Simulation summary

We ran r2SCAN on Ir1 Mg8 Sn2 [Immm] and found that its elastic constant C11 is 94.6 GPa, its elastic constant C12 is 49.1 GPa, its elastic constant C13 is 28.0 GPa, its elastic constant C22 is 67.7 GPa, its elastic constant C23 is 39.1 GPa and its elastic constant C33 is 82.3 GPa. We ran r2SCAN on walstromite (BaCa2Si3O9) and found that its elastic constant C11 is 165 GPa, its elastic constant C12 is 58.4 GPa, its elastic constant C13 is 49.9 GPa, its elastic constant C22 is 132 GPa, its elastic constant C23 is 46.7 GPa and its elastic constant C33 is 177 GPa.